Calculated properties

Si substituted for W at the (211) twin boundary of C11b-type WSi2, substituting on the most compressed W site, one antisite atom per 0.85 nm² / r2SCAN meta-GGA (remark: not checked against measurements) / ΔE_seg from a substitutional site in bulk WSi2 (negative = attractive) -0.96 eV
As replacing Si at the coincidence heterointerface of the tetragonal polymorph of WSi2, (110) face, and the Ta-terminated (0001) face of WC-prototype TaN, substituting on the most compressed Si site, one solute atom per 0.71 nm², matched at 4:9 surface cells, rotated by 0.2°, TaN strained by 3.1% and 2.3% / r2SCAN meta-GGA (remark: not checked against measurements; an idealized interface, with no sites tried inside the TaN) / ΔE_seg from a substitutional site in bulk WSi2 (negative = attractive) 0.01 eV